## additional molybdenum atom in the amorphous Ge2As3Se5 matrix, cell average, taking the minimum-energy configuration from each cell
r2SCAN+rVV10 on r2SCAN geometries results
remark: not checked against measurements; a learned potential made the glass; the guest binds to a flaw of the glass in some cells
transition level (+3/+1) above Ev: 0.07 eV
donor level (+1/0) above Ev: 0.11 eV

## CdMg3Te4 (space group P-43m), O_i, ordered alloy
DD-RSH-CAM results
remark: a lower state may be missing; spin-orbit coupling matters here, and is left out; this method missed its lab check
donor level (+1/0) above Ev: 0.43 eV
donor ionization energy (+1/0): 2.93 eV
transition level (0/-2) above Ev: 1.67 eV
transition level (0/-2) below Ec: 1.68 eV

## wurtzite GaN (space group P6_3mc), V_Ga-Zn_Ga, net spin moment: 2 μB for charge -2, 1 μB for charge -3, metastable defect configuration for charge -3
DD-r2SCAN results
remark: the pair isn't bound at some charges
triple acceptor level (-2/-3) above Ev: 2.52 eV
triple acceptor level (-2/-3) below Ec: 1.17 eV

## hexagonal La2O3 (space group P-3m1), F on O's site next to Sr on La's site, in its lowest form at each charge
DD-r2SCAN results
remark: the pair may not be bound; its two charges lie on unlike sites or axes; not checked against measurements
transition level (0/-2) above Ev: 5.67 eV
pressure dependence of the (0/-2) level above EV, d(ET − EV)/dP: 11 meV/GPa
∂(E_CBM − ε(0/-2))/∂P: -8 meV/GPa

## α-Ge, Sn_Ge-S_Ge, total magnetic moment 0 μB for q = +2 and 1 μB for q = +1
DFT-HSE06 results
double donor level (+2/+1) above Ev: 0.33 eV
double donor level (+2/+1) below Ec: 0.47 eV

## Si_Ge in a puckered GeS single layer without substrate
dielectric-dependent range-separated hybrid r2SCAN results
remark: an unsure charge correction; a charge is only barely stable; such values missed their lab check
transition level (0/-2) above Ev: 3.05 eV
transition level (0/-2) below Ec: 0.41 eV
(0/-2) transition level referenced to vacuum: -3.09 eV

## monoclinic Ga2O3, O_i-Zr_Ga, most stable geometry for each charge state
DFT-r2SCAN results
remark: not checked against measurements
transition level (+1/-1) above Ev: 1.52 eV
pressure dependence of the (+1/-1) level above EV, d(ET − EV)/dP: 13 meV/GPa
∂(E_CBM − ε(+1/-1))/∂P: 32 meV/GPa

## 2H-MoSe2 (space group P63/mmc), Ca on Mo's site
r2SCAN+rVV10 with HSE06 band edges results
acceptor ionization energy (0/-1): 0.40 eV
acceptor level (0/-1) below Ec: 0.99 eV
double acceptor level (-1/-2) above Ev: 0.89 eV
double acceptor level (-1/-2) below Ec: 0.50 eV